Computed values

We ran ωB97X-D3(BJ) on gaseous CoF2(OH)⁻ (quartet, anion of: difluoro(hydroxo)cobalt) and found that its Co-F distance (center to ligand) is 1.864 Å, its Co-O distance is 1.864 Å, its F-Co-F angle is 114 degrees, its smallest F-Co-O angle is 118 degrees and its largest F-Co-O angle is 128 degrees. We ran DFT (r2SCAN) on an O atom (neighbours Ga at 1.81 Å (which has 4 O), Ga at 1.86 Å (3 O), Zn at 1.98 Å (5 O); 2.92 Å from the defect) at an O vacancy (charge +1; the missing O was bonded to 2 Ga and 2 Zn; nearest metals Ga at 1.8 Å, Zn at 2.1 Å, Ga at 2.4 Å, Zn at 2.5 Å and Ga at 3.4 Å) in amorphous Ga-Zn oxide (Ga:Zn = 2:1) (remark: a learned potential made the glass; this form is never the stable one in HSE06) and found that its net s spin on the atom (in its PAW sphere) is 0.006 electrons and its net p spin on the atom (in its PAW sphere) is 0.050 electrons. When a Zn atom (bonded to 4 O; to 5 O without the defect; 2.25 Å from the defect) at an O vacancy (charge +2; the missing O was bonded to 2 In and 2 Zn; nearest metals In at 2.2 Å, Zn at 2.3 Å, Zn at 2.4 Å, In at 2.6 Å and Zn at 3.4 Å) in a-InZnO (In:Zn = 1:2) is calculated with DFT (r2SCAN) (remark: such values missed their lab check; a learned potential made the glass; includes a lasting rearrangement of the glass), the quadrupole coupling C_Q of ⁶⁷Zn is 35.5 MHz and the field-gradient asymmetry η is 0.14. We ran transition-state theory on ωB97M-V//r2SCAN+rVV10 on the ligand transfer F* + TiCl4 → Cl* + TiFCl3, which hands Cl to a top La atom (originally bonded to 9 F) on LaF3(0001) (1.33 nm² cell) (remark: r2SCAN+rVV10 missed its lab check on barriers; a higher saddle may lie on the way; other bonds change too; the products lie above the transition state; the saddle may be that of another motion) and found that its log10 of the rate constant of crossing the barrier in s⁻¹ (from the adsorbed state, 150 °C) is 7.3, its log10 of the rate constant of crossing the barrier in s⁻¹ (from the adsorbed state, 250 °C) is 8.2 and its log10 of the rate constant of crossing the barrier in s⁻¹ (from the adsorbed state, 350 °C) is 8.9. When one Mo atom on defect-free freestanding single-layer 1H-MoTe2 is calculated with RPBE on r2SCAN+rVV10 geometries (remark: the same calculation in r2SCAN+rVV10 missed its lab check), the binding energy (at its deepest site, against the free atom, positive if bound) is 3.27 eV and the energy relative to the free atom (at the transition state for passing through) is 0.37 eV. When the initial uptake of (tert-butylimido)tris(dimethylamido)tantalum after the inhibitor aniline (100 Pa; a full layer wherever it stays) on pristine Ru(0001) compared to a-SiO2 with a surface OH density of 4.1 per nm² (precursor pressure of 10 Pa) is calculated with transition-state theory on rev-vdW-DF2//r2SCAN+rVV10 (no better than guessing on published processes) (remark: this method missed its lab check on sticking probabilities; first steps on ideal surfaces, not a film's selectivity; one patch of a glass that a learned potential made; the slab has a lower form; this approach missed its lab check on selectivity; uptake on Ru(0001) is rough), the log10 of the uptake rate on Ru(0001) over that on SiO2 (150 °C) is -7.1, the log10 of the uptake rate on Ru(0001) over that on SiO2 (250 °C) is -7.9 and the log10 of the uptake rate on Ru(0001) over that on SiO2 (350 °C) is -8.2. When the reaction SiN(CH3)2* + H* → HN(CH3)2* + Si* on Si-terminated IrSi(011) (axes b < a < c) is calculated with harmonic transition-state theory on r2SCAN+rVV10//rev-vdW-DF2 (remark: the same calculation in rev-vdW-DF2 missed its lab check on barriers), the log10 of the forward rate constant in s⁻¹ (200 °C, per site at unit coverages) is 2.0, the log10 of the forward rate constant in s⁻¹ (300 °C, per site at unit coverages) is 3.9, the log10 of the forward rate constant in s⁻¹ (400 °C, per site at unit coverages) is 5.3 and the log10 of the backward rate constant in s⁻¹ (300 °C, per site at unit coverages) is 3.8. When an ordered monolayer of the thiol C12H26S (R-SH → RS* + H*, R = dodecyl, H* on a surface anion) on WO3(001) (monoclinic, clean surface) (grafting density 3.69 molecules/nm², 2 per simulation cell) is calculated with r2SCAN+rVV10 on rev-vdW-DF2 geometries (remark: not checked against measurements; protons moved, so the layer isn't quite the equation's product), the reaction energy per molecule (from the uncoated surface and the gas, negative if favourable) is -1.90 eV.